Computed values

Task: estimate the r2SCAN on r2SCAN+rVV10 geometries result for intact adsorbed H2S on clean (010) face of orthorhombic NiSi (Pnma, shortest axis b) (adsorbate coverage of 0.89 per nm²) (remark: the thin slab distorts; the surface is metastable, as it has a lower form; at best metastable, as a reacted form is lower; a bond of the surface opens).
Answer: work function after adsorption 4.10 eV

Q: What does ωB97M-V/SMD//B3LYP-D4 give for the aqueous oxidation of the Si-Ge bond of SiF3-GeH3 (a cluster model of SiGe) by H2O2 (3 further explicit waters, etchant at 1 mol/L, multistep oxidation) (remark: this method missed its lab check; the change with temperature is unreliable; ωB97M-V's barriers for Ge and SiGe are far above those from measured etch rates)?
A: The Gibbs free energy barrier at 80 °C (largest rise from the reactants or any preceding minimum) is 73.0 kJ mol⁻¹ and the decadic logarithm of the Eyring–Polanyi rate per bond in s⁻¹ at 80 °C with etchant at 1 mol dm⁻³ is 2.1.

Task: estimate the r2SCAN+rVV10 on rescaled rev-vdW-DF2 geometries result for a single Ga-for-Ir substitution 3.5 Å under the terminating Si plane of IrSi(011) (lattice constants ordered b < a < c) (remark: the same calculation in rev-vdW-DF2 missed its lab check on pure metals; a whole plane shifted sideways, so it may depend on the slab's size).
Answer: Ga-on-Ir defect formation energy E_f (chemical potentials: gas-phase GaH₃ − 3/2 H₂ for Ga, elemental solid for Ir) -0.49 eV

Task: estimate the r2SCAN ΔSCF result for Si-site Hf next to Si-site P (Hf_Si–P_Si) in alpha-quartz SiO₂ (charge +1, atom: P with 4 O at 1.51 to 1.54 Å, part of the defect) (remark: such values missed their lab check, which had only other elements).
Answer: P 2p XPS chemical shift vs. P on the Si site (q = +1) -0.39 eV, initial-state contribution to the P 2p core-level shift relative to substitutional P on the Si site in charge state +1 -0.35 eV and final-state screening term in ΔEB(P 2p) relative to P_Si(q = +1) -0.04 eV

Q: What does r2SCAN-D4//ωB97X-D3(BJ) give for the gas-phase dissociative ionization e⁻ + MoO(OMe) → Mo(OMe)⁺ + O + 2 e⁻ (remark: not checked against measurements)?
A: The minimum energy thermochemically required for the reaction at 0 K is 13.96 eV.

Task: estimate the r2SCAN on PBEsol geometries result for random vacancies on the Al sublattice of CuAl₂ (I4/mcm, No. 140) (Al-site fraction 9%, overall site fraction 6.2/100).
Answer: Fermi-level DOS per atom 0.34 states/(eV atom)

Task: estimate the r2SCAN result for C on N's site next to interstitial H in BN (F-43m) (charge 0).
Answer: B Bader charge averaged over 2 atoms located 1.5 Å from the center of the defect 2.12 e, Q_B (Bader, single atom at r = 1.9 Å from the defect centre) 2.12 e, Q_B (Bader, single atom at r = 2.0 Å from the defect centre) 2.13 e, N Bader charge averaged over 2 atoms located 2.2 Å from the center of the defect -2.18 e, N Bader charge averaged over 2 atoms located 2.3 Å from the center of the defect -2.19 e and Q_B (Bader, single atom at r = 2.5 Å from the defect centre) 2.19 e

Task: estimate the r2SCAN+rVV10 result for Si(111):H with one H on every top-layer Si atom, after uptake of 3.5 HCl per nm² (1.15 nm² slab cell) (remark: a rebuilt layer, which a real surface needn't reach; this method missed its lab check on level shifts).
Answer: E_HOMO of the slab (vs. vacuum level) -5.42 eV and conduction band edge position of the slab vs. vacuum -4.01 eV

Task: estimate the HSE06 result for a vacancy of In next to a vacancy of O in InGaZnO4 (P2/m) (Ga and Zn ordered in rows, charge 0, spin 1/2, on the In site with 6 O at a mean 2.19 Å and the O site with 3 In and 1 Zn at a mean 2.12 Å, about Cs symmetry, nucleus: In with 6 O at 2.09 to 2.26 Å, 2.22 Å from the atom with the most spin, mean of 2 alike).
Answer: indium-115 quadrupole coupling constant eQV_zz/h 155 MHz, EFG asymmetry (Vxx − Vyy)/Vzz 0.53, net spin within the atom's Voronoi cell -0.005 electrons, Ns↑ − Ns↓ in the atom's PAW sphere -0.003 electrons and Np↑ − Np↓ in the atom's PAW sphere -0.005 electrons

Q: What does r2SCAN give for an O vacancy near the interface of amorphous Al2O3 on amorphous In3GaZn2O8 (4.2 Å into the amorphous Al2O3 from interface 2, at a site bonded to 3 Al, Fermi level at the VBM of amorphous In3GaZn2O8, against O2 molecules) (remark: one site in one model; not checked against measurements)?
A: The formation energy of the +1 charge state is 3.93 eV and the formation energy of the 0 charge state is 6.45 eV.

Task: estimate the HSE06 (partly with r2SCAN force constants) + T-matrix result for Si-site Hf (Hf_Si) in beta-Si₃N₄ (neutral charge state) (remark: not checked against measurements; this method makes the pure crystal's conductivity far too high).
Answer: frequency of resonant phonon scattering 2.7 THz

Q: What does r2SCAN give for Al on Ti's site next to interstitial H in anatase TiO2 (I41/amd) (charge 0, C1 symmetry, atom: the defect's H, with 1 O as neighbours)?
A: The Einstein frequency along the stiffest axis (all other atoms fixed) is 3477 cm^-1, the single-atom vibrational frequency along the axis of intermediate stiffness with all other atoms frozen is 937 cm^-1 and the lowest principal Einstein frequency of the atom with the rest of the lattice held fixed is 734 cm^-1.